OH-terminated amorphous SiO2 (4.1 OH nm⁻²), reaction O-H* + HfCpCl3 → O-HfCl3* + CpH (HfCpCl3 = trichloro(cyclopentadienyl)hafnium) at a full inhibitor layer of bis(dimethylamino)dimethylsilane (bound by SiMe2(NMe2)2 + H* → SiC4H12N* + C2H7N; 2.1 per nm²), 1.45 nm² cell | rev-vdW-DF2//r²SCAN+rVV10 (remark: not checked against measurements; an unconfirmed saddle; one patch of a glass that a learned potential made; the slab has a lower form) | saddle-point energy relative to the isolated reactants: 1.46 eV | activation energy from the adsorbed state: 2.17 eV | change in transition-state energy on inhibition, inhibited minus uninhibited, most favourable site on each surface: 1.29 eV
OH-terminated amorphous Al2O3 (7.2 OH nm⁻²), reaction O-[C4H12NSi]* + Mo(NMe2)4 → O-Mo(NMe2)3* + [C4H12NSi]NMe2 (Mo(NMe2)4 = tetrakis(dimethylamido)molybdenum) at a full inhibitor layer of bis(dimethylamino)dimethylsilane (bound by SiMe2(NMe2)2 + H* → SiC4H12N* + C2H7N; 1.8 per nm²), less one molecule per cell,, 1.11 nm² cell | rev-vdW-DF2//r²SCAN+rVV10 (remark: not checked against measurements; from a constrained structure, not a true saddle; one patch of a glass that a learned potential made; the slab has a lower form; the true top may be higher) | saddle-point energy relative to the isolated reactants: 1.57 eV
amorphous Si3N4 film surface with NH2 and NH site densities of 4.3 and 4.3 nm⁻², respectively, reaction [C2H3O2]* + HfCp2Cl2 → Cl* + [C2H3O2]Hf(C5H5)2Cl (HfCp2Cl2 = dichlorobis(cyclopentadienyl)hafnium) at a full inhibitor layer of acetic acid (bound by AcOH + NH2* → C2H3O2* + NH3; 4.3 per nm²), 1.16 nm² cell | ωB97M-V//r²SCAN+rVV10 (remark: not checked against measurements; from a constrained structure, not a true saddle; its edge-sharing tetrahedra may be unusually reactive; one patch of a glass that a learned potential made; the slab has a lower form) | saddle-point energy relative to the isolated reactants: 1.37 eV | activation energy from the adsorbed state: 2.46 eV
clean TiN(100) surface, reaction Ru(EtCp)2 → C14H17Ru* + H* (by C-H scission, on the surface's metal atoms; Ru(EtCp)2 = bis(ethylcyclopentadienyl)ruthenium) at a full inhibitor layer of aniline (bound by aniline → C6H6N* + ½ H2; 4.5 per nm²), 1.78 nm² cell | r²SCAN+rVV10 (remark: not checked against measurements; from a constrained structure, not a true saddle) | saddle-point energy relative to the isolated reactants: 2.44 eV | activation energy from the adsorbed state: 3.03 eV | change in transition-state energy on inhibition, inhibited minus uninhibited, most favourable site on each surface: 2.11 eV
clean W(110), reaction HfCl4 → HfCl3* + Cl* at a full inhibitor layer of hexafluoroacetylacetone (enol) (bound by Hhfac → C5HO2F6* + ½ H2; 2.0 per nm²), 1.48 nm² cell | r²SCAN+rVV10 (remark: not checked against measurements; an unconfirmed saddle) | saddle-point energy relative to the isolated reactants: -1.56 eV | change in transition-state energy on inhibition, inhibited minus uninhibited, most favourable site on each surface: 1.46 eV
clean Ru(0001), reaction [C4H9S]* + Ta(NMe2)5 → NMe2* + [C4H9S]Ta(NMe2)4 (Ta(NMe2)5 = pentakis(dimethylamido)tantalum) at a full inhibitor layer of butanethiol (bound by BuSH → C4H9S* + ½ H2; 5.7 per nm²), less one molecule per cell,, 1.57 nm² cell | optB88-vdW//r²SCAN+rVV10 (remark: not checked against measurements; a structure isn't fully relaxed; an inhibitor lifts off the surface, over an unknown barrier; from a constrained structure, not a true saddle) | saddle-point energy relative to the isolated reactants: 5.18 eV | activation energy from the adsorbed state: 6.15 eV
amorphous MoO3 with 4.1 OH per nm² (a model of molybdenum's native oxide), reaction MoCl5 → MoCl4* + Cl* at a full inhibitor layer of aniline (bound by aniline + OH* → C6H6N* + H2O; 2.7 per nm²), 1.46 nm² cell | r²SCAN+rVV10 (remark: not checked against measurements; a structure isn't fully relaxed; from a constrained structure, not a true saddle; one patch of a glass that a learned potential made) | saddle-point energy relative to the isolated reactants: -0.90 eV | activation energy from the adsorbed state: 0.27 eV | change in transition-state energy on inhibition, inhibited minus uninhibited, most favourable site on each surface: -0.12 eV
OH-terminated amorphous HfO2 (6.7 OH nm⁻²), reaction O-[C6H11]* + Hf(NMe2)4 → O-Hf(NMe2)3* + [C6H11]NMe2 (Hf(NMe2)4 = tetrakis(dimethylamido)hafnium) at a full inhibitor layer of 3-hexyne (bound by hexyne + H* → C6H11*; 2.5 per nm²), 1.19 nm² cell | rev-vdW-DF2//r²SCAN+rVV10 (remark: not checked against measurements; an unconfirmed saddle; one patch of a glass that a learned potential made) | saddle-point energy relative to the isolated reactants: 0.85 eV | activation energy from the adsorbed state: 1.52 eV